Simulation summary

Task: estimate the rev-vdW-DF2 result for MnNi6Ga (space group P-6m2, No. 187).
Answer: density of states within about 0.4 eV of the Fermi level 1.143 states/eV per atom, spin polarisation near the Fermi level -2.99 % and largest spin moment on one atom 3.037 μB

Task: estimate the r2SCAN+D3(BJ) result for the Cl_O defect (site 1 of 6) in TaNbO5 (space group C2, No. 5) (1/20 substitution).
Answer: substitution energy 4.26 eV

Task: estimate the HSE06+D3(BJ) result for ordered Hf0.25Zr0.25Ti0.5SSe (space group C2/m, No. 12).
Answer: formation energy -1.54 eV per atom

Q: What does GGA-PBEsol give for Li2HgSiSe4 (space group Pmn2_1, No. 31)?
A: The lattice constant a is 8.015 Å, the lattice constant b is 7.081 Å, the lattice constant c is 6.697 Å, the density is 4.879 g/cm³, the mean distance to the nearest neighbour is 2.378 Å and the mean distance from Li to its 4 nearest neighbours is 2.516 Å.

Q: What does HISS give for an isolated sheet of ScBiSb2Se6 (space group Cm, No. 8) (2L)?
A: The computed smallest direct gap is 1.260 eV and the hole mass (harmonic mean over directions) is 0.821 m_e.

Task: estimate the HSE result for a slab cut parallel to the (11-20) plane of YbHg2 (thickness ≈ 10 Å).
Answer: computed band gap 0.00 eV

Q: What does HISS give for a slab cut parallel to the (10-11) plane of Fr2BiF6 (≈8-Å-thick layer with the outermost F substituted by Br, indices in the ordered crystal's lattice basis)?
A: The density of states within about 0.2 eV of the Fermi level is 0.124 states/eV per atom.

Q: What does HSEsol give for the (110) face of YTaN2O (space group Pmc2_1, No. 26) (t_film = 6.3 Å)?
A: The ionization energy is 6.83 eV.

Task: estimate the r²SCAN result for Nb3Mo5 (space group Im-3m).
Answer: density of states within about 0.4 eV of the Fermi level 0.546 states/eV per atom

Task: estimate the GGA-PBEsol result for the Va_Ru× defect in RuPt2 (space group I4/mmm, No. 139) (27-atom simulation cell, Ru-rich chemical potentials).
Answer: formation energy 0.88 eV

Task: estimate the rVV10 result for the H_i× defect in VMo2NbSe8 (space group P-6m2, No. 187) (36-atom supercell, referenced to the pure elements).
Answer: formation energy -0.02 eV

Q: What does HSE give for BaGa2O4 (space group P6322)?
A: The volume is 16.0 Å³ per atom.

Q: What does GGA-PBEsol give for Nb4SnC2P (space group P-6m2, No. 187)?
A: The elastic constant C33 is 320.2 GPa, the elastic constant C44 is 130.8 GPa, the Poisson's ratio (Hill average) is 0.272, the longitudinal speed of sound in a polycrystal is 6.630 km/s, the transverse speed of sound in a polycrystal is 3.713 km/s and the elastic Debye temperature is 505.3 K.

Q: What does LDA give for Co3Ni3Cu (space group P6_3/m, No. 176)?
A: The magnetic moment is 0.96 μB per atom.

Task: estimate the GGA-PBEsol result for Cu4LaSb3O4S2Se2 (space group I4mm) (remark: doubtful: the gap is so narrow that the bands may be inverted).
Answer: hole mass (harmonic mean over directions) 0.563 m_e

Q: What does r²SCAN give for Ru5Ir4 (space group I4/mmm, No. 139)?
A: The volume is 13.8 Å³ per atom.